DFT results

* magnesium yttrium scandium carbide MgY2ScC [P4/mmm, No. 123], neutral V_C center, 30 atoms per supercell: HSE06 DOS near E_F (about ±0.4 eV) 0.583 states/eV per atom
* tungsten germanide WGe2 [I4/mmm, No. 139], Mg_W center, 1 out of 9: PBEsol DOS near E_F (about ±0.4 eV) 0.265 states/eV per atom
* Mn2FeAl3 intermetallic [P4/mmm, No. 123]: r²SCAN+rVV10 DOS near E_F (about ±0.4 eV) 0.660 states/eV per atom, spin polarization around the Fermi energy -33.45 %, maximum atom-resolved spin moment 3.126 Bohr magnetons
* SrCu4Sn2 [I4/mcm], Ba substituting for Sr, 1 in 4: PBEsol DOS near E_F (about ±0.4 eV) 0.313 states/eV per atom
* palladium indium germanide Pd5InGe [P4/mmm, No. 123]: r²SCAN DOS near E_F (about ±0.4 eV) 0.353 states/eV per atom
* indium selenide In3Se4 [R-3m, No. 166], Hf_In center (6-fold site), 1 out of 12: MS0 DOS near E_F (about ±0.4 eV) 0.321 states/eV per atom
* Sc5AsTe5 [C2/m, No. 12]: SOGGA DOS near E_F (about ±0.4 eV) 0.405 states/eV per atom
* V2Al3 intermetallic [C2/m, No. 12]: PBEsol (remark: doubtful: the average over energy may be far from the value at the Fermi level itself, and can even change the other way) DOS near E_F (about ±0.4 eV) 0.492 states/eV per atom